Computed values

1. gas-phase dissociation Nb(iPr)F4⁻ → NbF4 + iPr⁻: ωB97M-V//ωB97X-D3(BJ) (remark: not checked against measurements) dissociation energy at 0 K 4.02 eV
2. amorphous InGaZnO_x (In/Ga/Zn molar ratio 4/1/1), 11 non-hydroxyl O atoms (those within 4 Å of the defect) at interstitial H (charge +1; as a hydroxyl; nearest metals Ga at 2.7 Å, Ga at 2.7 Å, In at 2.8 Å, In at 2.8 Å and In at 3.0 Å): r²SCAN (remark: not checked against measurements; a learned potential made the glass; without the cell's charged background, about 0.2 eV higher per unit of positive charge) mean initial-state O 1s binding-energy shift (relative to the same atoms without the defect) 0.13 eV
3. amorphous SiOCN with 11% H (modelled as Si40O40N18C10H14), reaction Si-C + H2S → Si-SH + H-C of one molecule with one Si-C bond, at one 1.98 Å bond picked for a low transition state and for a low product, with the attacked Si bonded to 2 O, 1 N and 1 C, and the leaving C to 2 H and 2 Si at angles of 97°, 109° and 140° to the bond: PBE0-D3(BJ) on r2SCAN+rVV10 geometries (remark: the glass is a bond-switching model) calculated gap of the cell at Γ (before the molecule comes) 6.46 eV, calculated gap of the cell at Γ (with the molecule beside it, before it reacts) 6.36 eV, calculated gap of the cell at Γ (at the transition state) 5.18 eV, calculated gap of the cell at Γ (in the product) 6.55 eV
4. gaseous Bi(OMe)3, name: trimethoxobismuth: binary-encounter-Bethe (BEB) theory on Hartree-Fock orbitals with an ωB97M-V threshold (remark: this method missed its lab check) peak total electron-impact ionization cross section 17.1 Å²
5. one O atom on free-standing monolayer 1H-MoS2 with a double S vacancy spanning both faces at minimum separation, at the penetration transition state: RPBE-D3(0) on r2SCAN+rVV10 geometries (remark: bonds of the sheet break open) net spin moment 2 μB
6. gas-phase reaction SiF(CH3)2(N(CH3)2) + HF → SiF2(CH3)(N(CH3)2) + CH4: transition-state theory with Eckart tunneling on ωB97M-V//ωB97X-D3(BJ) (remark: this method missed its lab check on rates) log10 of the reaction probability per collision (100 °C, high-pressure limit) -21.0, log10 of the reaction probability per collision (200 °C, high-pressure limit) -17.5, log10 of the reaction probability per collision (300 °C, high-pressure limit) -15.3, log10 of the reaction probability per collision (400 °C, high-pressure limit) -13.6
7. CH3CH2CH3 adsorbed on Al/Cu-terminated θ-CuAl2(101): RPBE//rev-vdW-DF2 (remark: the same calculation in rev-vdW-DF2 missed its lab check) adsorption energy (negative if bound) 0.13 eV, formation energy (against CH4(g) and H2(g)) 1.74 eV
8. InGaZnO4, recoiling O atom, layered, Ga/Zn-ordered structure, axes b < a < c, bonded to 3 In and 1 Zn, 182-atom cell at 0 K, kicked along [0.04 1 0.49], 31° from pointing at a bonded neighbour, on a line that passes 1.1 Å from the O atom 2.6 Å ahead: r2SCAN molecular dynamics (remark: may be off, as a trajectory didn't conserve energy well) greatest kinetic energy of any other atom (after a recoil of 18.8 eV) 2.4 eV, greatest kinetic energy of any other atom (after a recoil of 20.6 eV) 2.6 eV